Simulation summary

crystal, space group, case, method, formation energy with Fermi level in mid gap [eV]
Hf(HPO4)2·H2O, P21/c, "Cl on O's site, site 4e at 0.27 0.72 0.77, in the growth that favours it most", r²SCAN+rVV10 with HSE06 band edges, 1.72